Crystal, Space group, Case, Method, La–P nearest-neighbour bond length for charge +1 [Å], "La displacement from the ideal lattice site, charge state +1 [Å]", La–P nearest-neighbour bond length for charge 0 [Å], "La displacement from the ideal lattice site, charge state 0 [Å]"
InAl3P4, P-43m, "La on In's site, an ordered alloy", HSE06 hybrid DFT, 2.76, 0.35, 2.75, 0.05